{"formula": "S at the fcc Ag Σ5 (210)[001] symmetric tilt GB", "case": "one solute atom per 0.75 nm²", "xc": "DFT-PBEsol", "remark": "the same calculation in r2SCAN missed its lab check", "minimum segregation energy over all sites, relative to a substitutional site in bulk Ag (negative if bound) [eV]": -0.64}